First-principles data

Cu2InMnSe4 (I-42m) was studied in HSE06, where its maximum local spin moment equals 4.265 μB.
Within HSE06, Ta2BaAs2O11 (R-3m, rhombohedral) is found to have a theoretical largest gap near E_F of 4.434 eV and a theoretical gap between the highest occupied and lowest unoccupied levels of 4.434 eV.
The (010) surface of YWN3 (C2/m) (7.1 Å film) was studied in HSE06, where its valence band maximum below the vacuum level equals 5.26 eV.
Hf_Y (10-fold site) in NiY2Ge6 (Pm, monoclinic) (sublattice concentration 1/8) was studied in vdW-DF3-opt2, where its density of states within about 0.4 eV of the Fermi energy equals 0.275 states/eV per atom.
AlSrBa2O (P4/mmm, tetragonal) was studied in SevenNet-l3i5 (machine-learned potential), where its K_0 equals 30 GPa.
BiLuO4(0 0 1) (P2/c, monoclinic) (thickness t = 10.8 Å) was studied in HISS, where its theoretical E_gap equals 3.04 eV.
Within r²SCAN, Ga3Ti2(1 0 0) (P4/m, tetragonal) (thickness t = 15.5 Å) is found to have a density of states within about 0.2 eV of the Fermi energy of 0.560 states/eV per atom.
Within r²SCAN, V_N[0] (site 4 of 4) in AlSc4YN6 (P2/m, monoclinic) (periodic cell with 24 atoms) is found to have an avg. 1NN radial relaxation around the defect (+ outward, − inward) of 0.067 angstrom and a maximum host-atom displacement of 0.133 angstrom.
Within PBEsol, RhGeO4 (Cmmm) (remark: without LO-TO splitting) is found to have a maximum zone-center phonon frequency (no LO-TO splitting) of 794 cm⁻¹.
Ba2SrRuSb2O6 (P-3m1) was studied in PBEsol (remark: doubtful: the cell and its end members may not have kept one structure), where its Ba3RuSb2O6–Sr3RuSb2O6 mixing energy (P-3m1 endmembers as reference) equals -5.630 meV/atom.
C_Ge[0] (next to 2 C) in ordered Ge0.4Si0.6C (Imm2, orthorhombic) (pure-element reservoirs, 50-atom supercell) was studied in SCAN+rVV10 (remark: doubtful: it includes the strain energy of another functional's geometry), where its formation energy E_f equals 0.28 eV.
Sb substituting for P (site 1 of 4) in TaNb5P6 (C2) (1 in 18) was studied in r²SCANh (remark: doubtful), where its theoretical largest gap near E_F equals 0.237 eV and its theoretical gap between the highest occupied and lowest unoccupied levels equals 0.237 eV.